| compound | system | theory | result |
|---|---|---|---|
| second intermediate in the aqueous cleavage of the Si-Ge bond of Si(OH)-Ge at a corner of a ten-atom cage cut from silicon and capped with H, as on a (111) face, with Si elsewhere (a cluster model of SiGe) by F⁻ | 3 further explicit waters, etchant at 1 mol/L, associative path; at this point: with the bond broken and a new group on the center | ωB97M-V/SMD//B3LYP-D4 | Wiberg bond order between the central Si and the leaving Ge 0.26; IAO net charge q(Si) of the central atom 1.05 e; IAO charge q(Ge) of the leaving atom -0.33 e; Wiberg bond index (WBI) for the new Si-F bond 0.51 |
| TS2 (Si–Ge hydrolysis by H2O, SiGe model cluster Si(GeH3)(OH)2-GeH3, aqueous phase) | 3 further explicit waters, in pure water, associative path; at this point: Si-Ge breaks and H transfer | ωB97M-V/SMD//B3LYP-D4 | Wiberg bond order between the central Si and the leaving Ge 0.16; IAO net charge q(Si) of the central atom 1.49 e; IAO charge q(Ge) of the leaving atom -0.38 e |
| SiH2(GeH3)-GeH3 cluster model of SiGe at the second transition state of silicon–germanium bond scission by HF2⁻ in aqueous medium | no further explicit waters, etchant at 1 mol/L, associative path; at this point: Si-Ge breaks | ωB97M-V/SMD//B3LYP-D4 | Wiberg bond order between the central Si and the leaving Ge 0.49; IAO net charge q(Si) of the central atom 0.77 e; IAO charge q(Ge) of the leaving atom -0.20 e |